DFT results

Ca4Ta2O9 [P-3c1] by r2SCAN -> 5d orbital population per Ta atom (occupied states) 2.4, centroid of the occupied Ta 5d PDOS (E$_{VBM}$ = 0) -3.15 eV, 2p orbital population per O atom (occupied states) 5.1, centroid of the occupied O 2p PDOS (E$_{VBM}$ = 0) -1.74 eV
La2RuIn [Amm2] by r2SCAN -> bare intraband plasma frequency ħω_p 3.34 eV, lowest of the three principal unscreened plasma energies 2.45 eV, energy of the lowest plasmon mode 10.64 eV, negative of the ratio of the real to the imaginary part of the permittivity at 633 nm 0.02, solar-weighted absorptance of an optically thick sample 42 %, luminous transmittance of a 10 nm thick film 21 %
K$_{2}$PdAs$_{2}$ [Cmcm] by r²SCAN+rVV10 -> electron effective mass 1.10 m0
Ta$_{2}$CTeSe [P3m1] by HSE06 -> calculated bandgap energy 0.00 eV